{"compound": "CdAu2Ca", "space_group": "Fm-3m, no. 225", "system": "Ag at the Au position (Ag_Au), substitution level 1/16", "method": "r2SCAN meta-GGA", "substitutional energy [eV]": 0.65}
{"compound": "hexagonal nickel(II) telluride", "system": "Co at the Ni position (Co_Ni), +0.5% biaxial strain in the (0001) plane, 1/16 doping", "method": "rev-vdW-DF2", "remark": "doubtful: it includes the strain energy of another functional's geometry", "substitutional energy [eV]": 0.21}
{"compound": "zinc-blende GaN", "space_group": "F-43m", "system": "Si substituting for Ga, 1 in 16", "method": "GGA-PBEsol", "remark": "doubtful", "substitutional energy [eV]": -0.04}
{"compound": "MgZrInC", "space_group": "P-6m2", "system": "O substituting for C, 1 in 8", "method": "MACE-MPA-0 (machine-learned potential)", "substitutional energy [eV]": -4.51}
{"compound": "SnW2S6", "space_group": "P3m1, no. 156", "system": "Se at the S position (Se_S) (site 3 of 6), substitution level 1/24", "method": "PBE+D3(BJ)", "substitutional energy [eV]": 0.43}
{"compound": "GaIn2P3", "space_group": "P3m1, no. 156", "system": "Mg at the In position (Mg_In) (site 2 of 2), substitution level 1/8", "method": "SevenNet-l3i5 (machine-learned potential)", "substitutional energy [eV]": -0.50}
{"compound": "Al2GaP3", "space_group": "Imm2, no. 44", "system": "Si at the P position (Si_P) (next to 2 Al and 2 Ga), substitution level 1/15", "method": "GGA-PBEsol", "substitutional energy [eV]": 2.26}
{"compound": "W3MoSi8", "space_group": "P2/m", "system": "Mn substituting for W (site 1 of 2), 1 in 6", "method": "r2SCAN meta-GGA", "remark": "doubtful: it includes the strain energy of another functional's geometry", "substitutional energy [eV]": 0.82}